SiI3OH* → SiI2OH* + I* on the Mo/Si-terminated (110) surface of tetragonal MoSi2 was studied in optB88-vdW//rev-vdW-DF2 (remark: the same calculation in rev-vdW-DF2 missed its lab check; the barrier may be too low, as DFT didn't follow the whole path), where its barrier height from the adsorbed reactant to the transition state equals 0.13 eV and its transition-state level on the energy profile, with the gas-phase reactant as zero equals -2.90 eV.